Sr2PtH4 [I4/mmm], Ag substituting for Pt, 1 in 5 / r2SCAN+rVV10 / theoretical maximum bandgap in the neighbourhood of the Fermi energy 1.464 eV / theoretical energy gap between occupied and unoccupied states 0.000 eV
iridium silicide (Ir3Si) [I4/mcm], Pd(Ir) (13-fold site), 1 of 24 replaced / HSE06 / electronic density of states near the Fermi level (within about 0.4 eV) 0.373 states/eV per atom
intermetallic LuAgSn [P-62m], Au(Ag), 16.7% Au-doped / WC / electronic density of states near the Fermi level (within about 0.4 eV) 0.197 states/eV per atom
intermetallic Sr2Ag3In6 [P-62m] / SOGGA (remark: doubtful: it includes the strain energy of another functional's geometry) / ΔEf -0.3 eV atom⁻¹
intermetallic SrAgCu [I-4m2] / HSE06 (remark: doubtful: it includes the strain energy of another functional's geometry) / ΔEf -0.1 eV atom⁻¹
cadmium mercury sulfide (Cd2HgS3) [Cmc2_1] / Stillinger-Weber (force field) / average volume per atom 25 Å3/atom
YBi5Sc2O12 [P1] / r2SCAN / average volume per atom 16 Å3/atom
intermetallic FeZn2 [I4/mmm] / MACE-MPA-0 (machine-learned potential) / average volume per atom 13 Å3/atom
strontium gold antimonide (Sr2Au2Sb) [Immm], (100) facet, 11.4 Å thick layer / BLYP / electronic density of states near the Fermi level (within about 0.2 eV) 0.307 states/eV per atom
intermetallic Hf3CuZn8 [Cm], neutral V(Zn) (site 4 of 4), 36-atom cell, chemical potentials of the pure elements / r2SCAN+D3(BJ)-ATM / formation energy E_f 1.1 eV
blossite (Cu2V2O7), (010) facet, 15.2 Å thick layer / HSE06 (remark: not the ground state) / highest spin magnetic moment among all atomic sites 0.773 μ_B
Rb2TcCl2I4 [C2/m], (110) facet, 18.3 Å thick layer / HSE06 (remark: doubtful: the run may have ended in a false, metastable or unconverged electronic or spin state) / electronic density of states near the Fermi level (within about 0.2 eV) 0.461 states/eV per atom
CdZn4S4Se [I-4m2] / PBEsol / ΔEf -0.7 eV atom⁻¹
nickel gallium silicide (Ni2GaSi) [P4/mmm], Co(Ni), 1 of 16 replaced / r2SCAN / electronic density of states near the Fermi level (within about 0.4 eV) 0.277 states/eV per atom
Co7Ge2Si2 [P3m1], neutral V(Co) (site 2 of 7), 33-atom cell, chemical potentials of the pure elements / r2SCAN (remark: doubtful: it includes the strain energy of another functional's geometry) / formation energy E_f -0.3 eV
Ga5Al3P5As3 [P1], neutral V(Ga) (site 2 of 5), 32-atom cell, chemical potentials of the pure elements / LDA (remark: doubtful: it includes the strain energy of another functional's geometry) / formation energy E_f 2.8 eV